Simulation summary

| formula | symmetry | system | functional | remark | formation energy from the elements [eV per atom] |
|---|---|---|---|---|---|
| AuAlSe2 (gold aluminum selenide) | Pmn2_1 | free-standing 2D crystal, 1 layer | PBE+D3(BJ) | - | -0.24 |
| Rb4SrMgZn2F12 | I4/mmm | - | DFT-PBEsol | - | -2.94 |
| BN (boron nitride) | P-6m2 | free-standing 2D crystal, 1 layer | rVV10 | - | -1.27 |
| TiSiN2O | Cc | - | DFT-r2SCAN | doubtful: it includes the strain energy of another functional's geometry | -1.89 |
| ordered Zr0.5Hf0.5N | P4/mmm | - | PET-OMat-S (machine-learned potential) | - | -1.81 |
| NbWCN | P3m1 | - | DFT-PBEsol | - | -0.69 |
| Sb2SeSI2 | Pmc21 | - | PET-MAD-S 1.6+D3(BJ) (machine-learned potential) | - | -0.51 |
| Hf2TaS2Se4 | Cm | - | PET-OMat-S (machine-learned potential) | doubtful: it includes the strain energy of another functional's geometry | -1.19 |
| MoAsP | Cm | - | PET-MAD-S 1.6 (machine-learned potential) | - | -0.39 |
| Hf2CO | R-3m | - | DFT-r2SCAN | - | -1.92 |
| WSiGe | Cmmm | - | RPBE | doubtful: it includes the strain energy of another functional's geometry | -0.03 |
| Ti3CN2 | P2_1/m | - | SevenNet-0 (machine-learned potential) | - | -1.54 |